{"formula": "clean CoSi2(111) with the surface stacking sequence Si/Co/Si", "case": "surface Si atom (bonded to 4 Co and 2 Si, and to Hf of the adsorbate; 1.5 Å below the adsorbate-free surface's top heavy atom) beside reacted HfCl4 (split into Cl3Hf (on Co and Si) and Cl (on Co and Si)), surface coverage 0.91 nm⁻²", "xc": "PBEsol ΔSCF on r2SCAN+rVV10 geometries", "remark": "its lab check passed, but had no case like this; other products may be lower", "Si 2p3/2 XPS peak position on a Fermi-referenced binding-energy scale calibrated with one measured line [eV]": 99.52, "EB(Si 2p3/2) − EB(substrate Si 2p3/2) [eV]": -0.06}
{"formula": "isolated neutral P–Ru diatomic system", "case": "lowest unrestricted SCF solution located", "xc": "scalar-relativistic r2SCAN", "twice the total spin projection (2S_z) at 0.2 Å": 1, "twice the total spin projection (2S_z) at 0.25 Å": 1, "twice the total spin projection (2S_z) at 0.3 Å": 1, "twice the total spin projection (2S_z) at 0.35 Å": 3, "twice the total spin projection (2S_z) at 0.4 Å": 3, "twice the total spin projection (2S_z) at 0.45 Å": 3}